Compound; Symmetry; Case; Theory; Remark; Formation energy [eV]
ordered Ga0.2Al0.8P; I-4; neutral v_Al defect, 30-atom cell, μi = μi(pure element); revPBE; doubtful: it includes the strain energy of another functional's geometry; 5.0